DFT results

formula; space group; method; avg. NN distance at the P site (4 neighbors) [angstrom]
Li2CuPS4; Pc; DFT-r2SCAN; 2.057
Al6N3As2P; Cm; DFT-r2SCAN; 2.289
Zn2Si2P3Sb; C2; DFT-PBEsol; 2.322
La3POS2; C2/m; DFT-r2SCAN; 2.817
In5AlP6; Pm; DFT-HSE06; 2.523
Ga2AlP3; Cm; DFT-r2SCAN; 2.363